{"compound": "AlCu", "space_group": "No. 166", "method": "DFT (PBE)", "average DOS within approximately ±0.2 eV of the Fermi level [states/eV per atom]": 0.309, "average electron speed at the Fermi level [10⁵ m/s]": 9.868}